wurtzite ZnO doped with Al (8.33% of cation sites), charge-compensated by cation vacancies (4.17% of cation sites), σ = 0, monodomain, single SQS configuration, Zn42Al4O48
functional: r2SCAN+rVV10
remark: not checked against measurements
elastic constant C11: 195 GPa
elastic constant C12: 117 GPa
elastic constant C13: 103 GPa
elastic constant C33: 199 GPa
elastic constant C44: 37 GPa

fluorine-on-oxygen substitutional defect in amorphous indium-gallium-zinc oxide (In:Ga:Zn molar ratio of 3:1:1), O site, original bond lengths 1.83 Å (Ga), 2.07 Å (In), 2.20 Å (In), Fermi energy at the CBM, relative to ½F2 and ½O2
functional: DD-PBE0
remark: a learned potential made the glass; not checked against measurements; one site in one model; includes a lasting rearrangement of the glass
formation energy (charge -1): 1.08 eV

gaseous Ru(PhEt)(cod)⁺, doublet, cation of: (1,5-cyclooctadiene)(ethylbenzene)ruthenium
functional: ωB97X-D3(BJ)
shortest Ru-C distance (center to ligand): 2.180 Å
longest Ru-C distance (center to ligand): 2.306 Å
PhEt-Ru-cod angle: 164 degrees

indium gallium zinc oxide InGaZnO4 in P2/m, arsenic at an interstitial site, ordered-cation model, at the energy minimum of the migration pathway
functional: DFT-PBEsol
remark: a rival form or path lies close; not checked against measurements
lowest principal value of the elastic dipole (positive if it expands the crystal) (charge +3, Fermi level at the valence band top): 15.6 eV
middle principal value of the elastic dipole (positive if it expands the crystal) (charge +3, Fermi level at the valence band top): 23.9 eV
highest principal value of the elastic dipole (positive if it expands the crystal) (charge +3, Fermi level at the valence band top): 47.8 eV

Ru(PF3)5* → Ru(PF3)4* + PF3* on Ru(0001)
functional: rev-vdW-DF2
remark: the saddle is mainly another motion than the bond's breaking
Ru-P distance in the transition state (breaking bond): 2.33 Å
magnitude of the transition state's imaginary frequency (rigid slab): 53 cm-1
net Bader charge on the adsorbate in the transition state: -0.10 e
zero-point correction to the forward barrier: -0.02 eV

anatase TiO2:Mg (1 Mg replacing Ti, 1 O vacancy, 8-formula-unit cell), energetically preferred among the configurations studied, no residual stress, space group No. 8 (Cm), a ≤ b (ideal anatase host axes), monodomain at 0 K with strain held fixed
functional: DFT-PBEsol
remark: the same calculation in r2SCAN+rVV10 missed its lab check; the anatase cell is probably only metastable; the cell is polar, so this may be a frozen ferroelectric's response
lowest principal static permittivity: 19.9
middle principal static permittivity: 44.4
highest principal static permittivity: 48.2

L12 Al3Li(111) with a flat, clean surface, in-plane cell area 111 Å²
functional: r2SCAN + Boltzmann transport
remark: this method missed its lab check on pure metals
diffuseness 1 - p of electron scattering (share of drift momentum lost, 0 if specular): 0.685
added resistivity times thickness per surface of a thick film: 9.92 μΩ cm nm
diffuseness 1 - p of electron scattering (share of drift momentum lost, 0 if specular) (before relaxation): 0.683
added resistivity times thickness per surface of a thick film (if it were fully diffuse): 14.48 μΩ cm nm

Al substituting for Co at the coincidence interface of Si-terminated CoSi2(111) with N-terminated WC-type TaN(0001), substituting on the most open Co site, one solute atom per 0.86 nm², matched at 7:12 surface cells, rotated by 10.9°, TaN strained by -2.2% and -2.2%
functional: DFT-r2SCAN
remark: not checked against measurements; an idealized interface, with no sites tried inside the TaN; a lower structure may exist; the clean interface may be only metastable; the solute relaxes over 1 Å off that site
segregation energy from a substitutional site in bulk CoSi2 (negative if bound): -0.40 eV

bulk ZnO (P63mc) in which selenium occupies 6.25% of the oxygen positions (impurity density 2.6×10²¹ cm⁻³), periodic dopants in charge state q = 0, undoped lattice parameters from r2SCAN, w/o SOC
functional: LAK on r2SCAN geometries
remark: not checked against measurements
shift of the conduction band edge on doping (aligned at the host's cores): 0.195 eV
spectral weight kept by the conduction band edge: 91 %
share of the conduction band edge on Se: 2.3 %

InP(100)-(2×2), ending in P dimers with one H each, etch step *In + *PH2 + HF(g) → *In-F + PH3(g) (HF turning PH2 into PH3; once the site has reacted with 1 HF), surface area of 1.39 nm² per cell
functional: RPBE//r2SCAN+rVV10
remark: not checked against measurements; the product is barely a minimum
reaction energy (from the separated reactants to the adsorbed products, before desorption): 0.19 eV

rutile SnO2 in P42/mnm, vacancy of Sn next to interstitial H, charge -3, atom: O with 2 Sn at 1.93 to 1.95 Å, 2.2 Å from the defect
functional: DFT-r2SCAN
Bader charge of O (ground state): -1.25 e
change in the Bader charge of O (from the perfect crystal): 0.04 e

amorphous Al2O3 with 7.2 OH per nm², reaction O-H* + MoOCl4 → O-MoOCl3* + HCl at a full inhibitor layer of acetic acid (bound by AcOH + OH* → C2H3O2* + H2O; 5.4 per nm²), less one molecule per cell,, 1.11 nm² cell
functional: optB88-vdW//r2SCAN+rVV10
remark: not checked against measurements; a surface atom is drawn up, over an unknown barrier; one patch of a glass that a learned potential made; the reference layer relaxed to a lower form; the slab has a lower form
reaction energy (from the separated reactants to the adsorbed products): 0.40 eV
reaction energy (from the separated reactants to the separated products): 0.59 eV